Simulation summary

Crystal & System & Functional & Remark & Isotropic ¹⁷⁷Hf hyperfine coupling a [MHz] & Axial ¹⁷⁷Hf hyperfine coupling b (A∥ = a + 2b) [MHz] \\
\hline
monoclinic HfO₂ & Cᵢ, charge -1, spin 1/2, about C1 symmetry, nucleus: Hf with 7 O at 2.05 to 2.24 Å, 4.79 Å from the atom with the most spin & r2SCAN on HSE06 geometries & this charge is never the stable one; the isotropic part lacks core polarization & 10.5 & 0.88 \\